Simulation summary

Formula	Symmetry	Theory	Remark	Result
Tl₂CuCdCl₅	Cmc2₁	r2SCAN+rVV10	-	cadmium 4d band centre (filled states only, valence band top at zero) -9.05 eV; Cl 3p electron count per atom (filled states) 5.5; chlorine 3p band centre (filled states only, valence band top at zero) -4.05 eV
InGaBi	P2₁/m	r2SCAN+rVV10	-	C44 11.7 GPa; C55 32.3 GPa; C66 2.1 GPa; C15 -9.7 GPa; C25 19.3 GPa; C35 -7.4 GPa
BiGeF₅	P1	r²SCAN	-	rigidity modulus 11.3 GPa; E-modulus 26.5 GPa; negative ratio of transverse to axial strain 0.17; D_calc 5.54 g/cm3; bulk modulus (K) 10.5 GPa; universal elastic anisotropy (A_U) 5.8
AgHgBrF2	P21/m	r2SCAN+rVV10	-	average Bader charge of Ag 0.71 e; average Bader charge of Hg 1.06 e; average Bader charge of Br -0.34 e; average Bader charge of F -0.72 e
Zr3CSb	Cmcm	r²SCAN	-	mean Bader atomic volume of zirconium 16.0 Å^3; mean Bader atomic volume of carbon 15.5 Å^3; mean Bader atomic volume of antimony 30.6 Å^3
SrLaSe2F	P4/nmm	r2SCAN+rVV10	elastically unstable	D_calc 5.10 g/cm3
Nd₂W₂O₇(TeO₃)₂	P1̄	r²SCAN	-	average Bader charge of Nd 2.34 e; average Bader charge of W 3.07 e; average Bader charge of Te 2.39 e; average Bader charge of O -1.20 e
Ta₂CrPt₉	P4/mmm	r²SCAN	-	magnetic moment per atom 0.35 μ_B/atom
CaY₂Te₄	P2/m	r2SCAN+rVV10	-	average Bader charge of Ca 1.47 e; average Bader charge of Y 1.86 e; average Bader charge of Te -1.30 e
RbScGa₂Cl₆	R3	r2SCAN+rVV10	-	hole eff. mass (ab plane) 1.2 m_0; effective mass of holes in the c direction 4.7 m_0
Fr₃Co₂Cl₈	R3̄m	r2SCAN+U+rVV10	-	PDOS(E_F) of cobalt 3d orbitals per eV per atom of Co 2.54; PDOS(E_F) of chlorine 3p orbitals per eV per atom of Cl 0.43
BiICl4	C2/c	r2SCAN+rVV10	-	EFG tensor eigenvalue V_zz for Bi 10.5 ×10²¹ V/m²; EFG asymmetry (Bi) 0.51; Bi NQCC (absolute value) 108 MHz; position of the highest-frequency peak in the bismuth NQR spectrum 17.5 MHz; EFG tensor eigenvalue V_zz for I 178 ×10²¹ V/m²; EFG asymmetry (I) 0.02
ZnAl₂Se₂S₂	C2	r²SCAN	-	EFG tensor eigenvalue V_zz for Zn -1.08 ×10²¹ V/m²; EFG asymmetry (Zn) 0.94; Zn NQCC (absolute value) 3.20 MHz; position of the highest-frequency peak in the zinc NQR spectrum 0.855 MHz; EFG tensor eigenvalue V_zz for Se -15.1 ×10²¹ V/m²; EFG asymmetry (Se) 0.24
RhSbF₆	Fm3̄m	r²SCAN	-	rigidity modulus 33.2 GPa; E-modulus 89.0 GPa; negative ratio of transverse to axial strain 0.34; D_calc 3.96 g/cm3; bulk modulus (K) 93.6 GPa; universal elastic anisotropy (A_U) 9.4
Pd₈Al₁₇Si₄	I4₁/a	r²SCAN	-	bulk elastic modulus 123 GPa
NaCuSbTe₃	P2₁/m	r2SCAN+rVV10	-	EFG tensor eigenvalue V_zz for Na -0.22 ×10²¹ V/m²; EFG asymmetry (Na) 0.14; Na NQCC (absolute value) 0.552 MHz; position of the highest-frequency peak in the sodium NQR spectrum 0.277 MHz; EFG tensor eigenvalue V_zz for Cu 2.35 ×10²¹ V/m²; EFG asymmetry (Cu) 0.34
TiMoP₂	Imm2	r²SCAN	-	atomic volume 14.7 Å³/atom
CaMgNi₂Ge₂	P3̄m1	r²SCAN	metallic, and in good metals electrons carry most of the heat	B/G ratio 1.68; longitudinal elastic wave velocity (v_l) 5.27 km/s; shear sound velocity 3.04 km/s; average speed of sound 3.37 km/s; θ_D 391 K; minimal lattice thermal conductivity (k_min) 0.96 W m⁻¹ K⁻¹
SrMg4Au5	P4/mmm	r²SCAN	metallic, and in good metals electrons carry most of the heat	B/G ratio 2.80; longitudinal elastic wave velocity (v_l) 3.39 km/s; shear sound velocity 1.67 km/s; average speed of sound 1.88 km/s; θ_D 208 K; minimal lattice thermal conductivity (k_min) 0.52 W m⁻¹ K⁻¹
Zr₂CuAl₈	P4/mmm	r²SCAN	-	volume-normalised absorption cross-section of a small spherical particle in water over 400–700 nm 13 μm²/μm³; volume-normalised absorption cross-section of a small spherical particle in water over 700–1350 nm 5.0 μm²/μm³
La₄PdSi₃	Pmm2	r²SCAN	metallic, and in good metals electrons carry most of the heat	B/G ratio 2.51; longitudinal elastic wave velocity (v_l) 4.07 km/s; shear sound velocity 2.08 km/s; average speed of sound 2.33 km/s; θ_D 233 K; minimal lattice thermal conductivity (k_min) 0.52 W m⁻¹ K⁻¹
CaOs₄Si₂	Cmmm	r²SCAN	-	real relative permittivity (n² − k²) at 633 nm 21; imaginary part of the dielectric constant at a wavelength of 633 nm 23
Nb₂IrSe₆	C2/m	r2SCAN+rVV10	-	enthalpy of formation -0.76 eV atom⁻¹
Cs3LaF7	Cm	r²SCAN	-	average Bader charge of Cs 0.92 e; average Bader charge of La 2.33 e; average Bader charge of F -0.73 e
KSrI2Br	Cmcm	r2SCAN+rVV10	-	calculated smallest direct band-gap energy E_g,dir 4.38 eV; calculated band gap with SOC 3.97 eV
Sn3O4	Pbam	r2SCAN + SOC	-	valence-band spin splitting 0.00 meV; linear-in-k valence-band spin-splitting parameter 0.00 eV Å; spin splitting of the conduction band 0.00 meV; spin-splitting coefficient α_CB 0.00 eV Å
pyrochlore Dy₂V₂O₇	-	r2SCAN+U	-	EFG tensor eigenvalue V_zz for V -7.31 ×10²¹ V/m²; EFG asymmetry (V) 0.00; V NQCC (absolute value) 9.19 MHz; position of the highest-frequency peak in the vanadium NQR spectrum 1.97 MHz
SrY3Al8	P3m1	r²SCAN	-	plasma frequency ω_p 3.77 eV; Fermi velocity v_F (rms) 4.45 ×10⁵ m/s; ρ·λ 16.7 ×10⁻¹⁶ Ω m²; minimum plasma frequency 3.51 eV; Drude plasma energy (maximum over directions) 4.23 eV; ρλ product along the best axis 14.2 ×10⁻¹⁶ Ω m²
CaRh2B2N	I4/mmm	r²SCAN	-	C11 252 GPa; C12 180 GPa; C13 146 GPa; C33 327 GPa; C44 67.9 GPa; C66 138 GPa
BaPdIn₃	Cmcm	r²SCAN	-	enthalpy of formation -0.63 eV atom⁻¹
Cs₄Pu₃Si₄O₁₇	C2/m	r²SCAN	-	effective density of states in the valence band at room temperature 4.5e+20 per cm³; separation of the two highest valence bands in the VBM spin channel 0.13 eV; energy separation between the spin-up and spin-down valence-band maxima 1.22 eV
Nb₃InSn	P2₁/m	r²SCAN	-	wavelength at the reflectance minimum 450 nm; reflectance at the dip 50 %